Calculations on an unsupported (011) nanosheet comprising 6 cationic layers of orthorhombic Pca21-ZrO2 ([001] polar axis, 1×2 in-plane supercell, 1 extra O²⁻ on the positive surface and 1 missing from the negative surface per 76 Å²) with one-shot HSE06 on r2SCAN+rVV10 orbitals and geometries (remark: not checked against measurements) yield a surface energy γ (mean of both faces) of 1.45 J/m², an energy with respect to the bulk monoclinic (P21/c) phase of 633.7 meV per cation and a total energy of the corresponding bulk phase relative to the bulk m-phase (P21/c) of 62.4 meV per cation.
With DD-PBE0 on HSE06 geometries, we obtain for O on As's site in zinc-blende GaAs (F-43m) (charge 0, spin 1/2, about C3v symmetry, nucleus: As with 4 Ga at 2.44 to 2.46 Å, 2.46 Å from the atom with the most spin, mean of 3 alike) (remark: this charge is never the stable one) a ⁷⁵As nuclear quadrupole coupling constant of 20.8 MHz and a net spin within the atom's Voronoi cell of 0.050 electrons.
Calculations on a La_Hf center in baddeleyite-type HfO2 (charge 0, spin 1/2, about C1 symmetry, nucleus: Hf with 7 O at 2.02 to 2.46 Å, 2.04 Å from the atom with the most spin) with HSE06 (remark: the isotropic part lacks core polarization) yield an isotropic hyperfine coupling constant of ¹⁷⁷Hf of -22.6 MHz and a ¹⁷⁷Hf dipolar HFC A_dip (A∥ = A_iso + 2A_dip) of -0.97 MHz.
Calculations on the reaction Pd* + Cl* + Hacac(g) → Pd(acac)* + HCl(g) at a top Pd atom (originally bonded to 4 Cl) on alpha-PdCl2(110) (1.55 nm^2 surface supercell) with HSE06-D3(BJ)//r2SCAN+rVV10 (remark: not checked against measurements; a state may be metastable) yield a reaction energy of the ligand's uptake of 1.23 eV.